Calculated properties

Task: estimate the DLPNO-CCSD(T)/CBS//B3LYP-D4 plus ωB97M-V/SMD solvation result for Si-Si scission by OH⁻(aq) (Si model cluster: SiH(SiH3)2-SiH3) (with 4 extra explicit water molecules and 1 M etchant, via an associative route) (remark: this method missed its lab check).
Answer: Gibbs energy of activation at 25 °C taken as the largest increase from the reactants or any preceding minimum 66.2 kJ mol⁻¹ and decadic logarithm of the Eyring–Polanyi rate per bond in s⁻¹ at 25 °C with etchant at 1 mol dm⁻³ 1.2